Computed values

ScAlN2 (Pmn21) | LDA (remark: doubtful: it relaxed to a cell whose proportions differ from the given one's by over 8%) | atomic volume 11.3 Å³ per atom
VMn$_2$AlO$_6$ (#146) | PET-OMat-S (machine-learned potential) (remark: not the ground state) | atomic volume 10.3 Å³ per atom